With r²SCAN+rVV10, we obtain for the reaction GaH(g) → GaH* (adsorption of a growth species) on GaN(0001)-2×2, N adatom structure, H-covered (surface supercell of 1.05 nm²) (remark: not checked against measurements; a bond of the slab itself opens) an adsorption energy E(surface + adsorbate) − E(surface) − E(free adsorbate) of -2.60 eV.
With rev-vdW-DF2//r²SCAN+rVV10, we obtain for AlCl₃/α-cristobalite SiO₂(101) with 4.9 Si–CH₃ nm⁻² (intact molecule, surface coverage 0.61 nm^-2) (remark: not checked against measurements) a ΔE_ads relative to ½ Al₂Cl₆(g) of 0.00 eV.
With BEEF-vdW on rescaled rev-vdW-DF2 geometries, we obtain for atomic Si on the stepped Ir(211) surface (1.4 Si atoms/nm², most stable site) (remark: the same calculation in rev-vdW-DF2 missed its lab check on pure metals) an adsorption energy (Si taken from solid Si, negative if exothermic) of -2.04 eV.
Calculations on BH3 adsorbed on bare RuAl(110) (coverage 1.00 per nm², intact) with RPBE (remark: the same calculation in r2SCAN+rVV10 missed its lab check; partly dissociated, with a bond stretched by over 18%) yield a ΔE_ads relative to ½ B₂H₆(g) of -1.22 eV.
With RPBE-D3//r²SCAN+rVV10, we obtain for AlMe3 adsorbed on Si0.5Ge0.5(100), with OH on each dimer's Si and H on its Ge, on alternate sides of the row (intact molecule, surface coverage 0.82 nm^-2) (remark: not checked against measurements; one random arrangement of the alloy; at best metastable, as a reacted form is lower in r2SCAN+rVV10) an adsorption energy relative to ½ Al2Me6 of -0.76 eV.
Calculations on AlCl₃/Ru(10-10), clean surface (intact molecule, surface coverage 1.09 nm^-2) with r²SCAN+rVV10 (remark: this method missed its lab check) yield a ΔE_ads relative to ½ Al₂Cl₆(g) of -2.93 eV.
With r²SCAN+rVV10, we obtain for BH₃ on an unpassivated Si(100) wafer surface, p(2×2) with buckled dimers (intact molecule, surface coverage 0.85 nm^-2) (remark: this method missed its lab check; partly dissociated, with a bond stretched by over 18%) a ΔE_ads relative to ½ B₂H₆(g) of -1.12 eV.
Calculations on AlMe2Cl adsorbed on bare amorphous HfO2 (intact molecule, surface coverage 0.84 nm^-2) with RPBE-D3//r²SCAN+rVV10 (remark: not checked against measurements; one small patch, and a learned potential made the glass) yield an energy of adsorption from one-half of an isolated [(CH3)2AlCl]2 molecule of -2.12 eV.
Calculations on AlCl₃ on the bare (001) surface of TiSi₂ in the C54 structure (intact molecule, surface coverage 0.64 nm^-2) with optB88-vdW (remark: not checked against measurements; the thin slab distorts; the surface is metastable, as it has a lower form; at best metastable, as a reacted form is lower in r2SCAN+rVV10; a bond of the surface opens) yield a ΔE_ads relative to ½ Al₂Cl₆(g) of -2.30 eV.
With rev-vdW-DF2//r²SCAN+rVV10, we obtain for trimethylaluminium on clean GaAs(110) (intact molecule, surface coverage 0.74 nm^-2) (remark: the same calculation in r2SCAN+rVV10 missed its lab check) an adsorption energy relative to ½ Al2Me6 of -0.50 eV.
With HSE06-D3//r²SCAN+rVV10, we obtain for AlMe2Cl adsorbed on Ge(100)-(2×1), with one SH and one H on each dimer, and every SH on the same side of the row (intact molecule, surface coverage 0.78 nm^-2) (remark: not checked against measurements) an energy of adsorption from one-half of an isolated [(CH3)2AlCl]2 molecule of -0.42 eV.
With ωB97M-V//r²SCAN+rVV10, we obtain for AlMe2Cl adsorbed on bare 4H-SiC(11-20) (intact molecule, surface coverage 0.93 nm^-2) (remark: the same calculation in r2SCAN+rVV10 missed its lab check) an energy of adsorption from one-half of an isolated [(CH3)2AlCl]2 molecule of -2.82 eV.
With r²SCAN+rVV10, we obtain for AlMe3 adsorbed on hydroxylated α-Al2O3(0001), with 15.3 bridging OH per nm² (coverage 0.73 per nm², intact) (remark: not checked against measurements) an adsorption energy relative to ½ Al2Me6 of -1.16 eV.
With HSE06-D3//r²SCAN+rVV10, we obtain for AlMe2Cl adsorbed on chlorinated rutile TiO2(110), with 2.6 terminal Cl and 2.6 bridging Cl per nm² (intact molecule, surface coverage 0.87 nm^-2) (remark: not checked against measurements; depends on the slab's thickness; at best metastable, as a reacted form is lower in r2SCAN+rVV10) an energy of adsorption from one-half of an isolated [(CH3)2AlCl]2 molecule of -1.14 eV.
With vdW-DF2, we obtain for adsorbed TMA on clean copper (111) (intact molecule, surface coverage 1.14 nm^-2) (remark: the same calculation in r2SCAN+rVV10 missed its lab check) an adsorption energy relative to ½ Al2Me6 of -0.23 eV.
With BEEF-vdW on rescaled rev-vdW-DF2 geometries, we obtain for atomic C on the Rh(110) surface (1.6 C atoms/nm², most stable site) (remark: the same calculation in rev-vdW-DF2 missed its lab check on pure metals) an adsorption energy of carbon with respect to gaseous CH₄ less 2 H₂ (negative values are exothermic) of 1.29 eV.
Calculations on the reaction InCH3(g) → InCH3* (adsorption of a growth species) on clean Al-adatom AlN(0001)-(2×2) surface (surface supercell of 1.00 nm²) with r²SCAN+rVV10 (remark: not checked against measurements) yield an adsorption energy E(surface + adsorbate) − E(surface) − E(free adsorbate) of -2.57 eV.
Calculations on AlMe3 adsorbed on β-Si3N4(0001) with 6.0 NH2 and 6.0 NH per nm² (intact molecule, surface coverage 0.67 nm^-2) with HSE06-D3//r²SCAN+rVV10 (remark: not checked against measurements) yield an adsorption energy relative to ½ Al2Me6 of -1.04 eV.
Calculations on AlCl3 adsorbed on bare monoclinic ZrO2(-111) (coverage 0.75 per nm², intact) with rev-vdW-DF2//r²SCAN+rVV10 (remark: not checked against measurements; at best metastable, as a reacted form is lower in r2SCAN+rVV10) yield a ΔE_ads relative to ½ Al₂Cl₆(g) of -2.46 eV.
With RPBE on rescaled rev-vdW-DF2 geometries, we obtain for atomic H on the Si-terminated NiSi2(111) surface (2.0 H atoms/nm², most stable site) (remark: the same calculation in rev-vdW-DF2 missed its lab check on pure metals) an adsorption energy of H relative to ½ H₂(g) (negative = exothermic) of -0.22 eV.
Calculations on one Ne atom on free-standing pristine monolayer 1T-PtSe2 with rev-vdW-DF2 on r²SCAN+rVV10 geometries (remark: r2SCAN+rVV10 missed its lab check on the few such cases measured) yield a physisorption energy E_phys (negative if exothermic) of -0.030 eV.
With r²SCAN+rVV10, we obtain for trimethylaluminium on clean Cu₂O(111) (intact molecule, surface coverage 0.81 nm^-2) (remark: not checked against measurements; at best metastable, as a reacted form is lower in r2SCAN+rVV10) an adsorption energy relative to ½ Al2Me6 of -1.86 eV.
With r²SCAN+rVV10 in VASP, we obtain for AlCl₃ on the 0.5 ML threefold-O (2×1) precovered W(110) surface (intact molecule, surface coverage 0.88 nm^-2) (remark: not checked against measurements; at best metastable, as a reacted form is lower in r2SCAN+rVV10) a ΔE_ads relative to ½ Al₂Cl₆(g) of -1.24 eV.
Calculations on AlMe2Cl adsorbed on bare hexagonal La2O3(0001) (coverage 0.83 per nm², intact) with HSE06-D3//r²SCAN+rVV10 (remark: not checked against measurements) yield an energy of adsorption from one-half of an isolated [(CH3)2AlCl]2 molecule of -2.46 eV.
With HSE06-D3(BJ) on r²SCAN+rVV10 geometries, we obtain for one Cl2 molecule on free-standing monolayer h-BN with a ten-atom hole (two fused rings) whose 8 rim atoms each carry one H (the relaxed defect's two sides differ, and one is called the upper) (remark: r2SCAN+rVV10 missed its lab check on the few such cases measured; the molecule can also react with the sheet) an adsorption energy (in its physisorption well on the upper side, negative if bound) of -0.207 eV and a potential energy at the intrapore minimum (free-gas limit taken as zero) of 0.12 eV.
With RPBE-D3(0) on r²SCAN+rVV10 geometries, we obtain for a free-standing h-BN monolayer with one N vacancy and one He atom on its surface (the relaxed defect's two sides differ, and one is called the upper) (remark: r2SCAN+rVV10 missed its lab check on the few such cases measured) an adsorption energy (in its physisorption well on the upper side, negative if bound) of -0.026 eV.
Calculations on one H2 molecule on free-standing graphene with a divacancy whose 4 rim atoms are replaced by N with rev-vdW-DF2 on r²SCAN+rVV10 geometries (remark: r2SCAN+rVV10 missed its lab check on the few such cases measured; the molecule can also react with the sheet) yield a physisorption energy E_phys (negative if exothermic) of -0.103 eV.
With ωB97M-V//r²SCAN+rVV10, we obtain for the reaction InCH3(g) → InCH3* (adsorption of a growth species) on adsorbate-free InP(001) in the 2×4 mixed-dimer structure (surface supercell of 2.77 nm²) (remark: not checked against measurements; includes a rearrangement of the surface) an adsorption energy E(surface + adsorbate) − E(surface) − E(free adsorbate) of -1.55 eV.
Calculations on atomic F on the stepped Mo(321) surface (1.8 F/nm², most stable site) with RPBE on rescaled rev-vdW-DF2 geometries (remark: the same calculation in rev-vdW-DF2 missed its lab check on pure metals) yield an adsorption energy (F taken from gaseous HF minus ½ H2, negative if exothermic) of -1.71 eV.
Calculations on the reaction GaCH3(g) → GaCH3* (adsorption of a growth species) on H-covered InN(0001)-2×2 with N adatoms (1.30 nm² cell) with rev-vdW-DF2//r²SCAN+rVV10 (remark: not checked against measurements; a bond of the slab itself opens) yield an adsorption energy E(surface + adsorbate) − E(surface) − E(free adsorbate) of -2.20 eV.
With HSE06-D3//r²SCAN+rVV10, we obtain for AlMe2Cl adsorbed on a free monolayer of MoS2, with one top S in 16 missing (intact molecule, surface coverage 0.72 nm^-2) (remark: not checked against measurements) an energy of adsorption from one-half of an isolated [(CH3)2AlCl]2 molecule of -0.27 eV.
Calculations on one Xe atom on free-standing monolayer h-BN with a triangular nine-atom hole (six B and three N) whose 9 rim atoms each carry one H with HSE06-D3(BJ) on r²SCAN+rVV10 geometries (remark: r2SCAN+rVV10 missed its lab check on the few such cases measured) yield a physisorption energy E_phys (negative if exothermic) of -0.240 eV.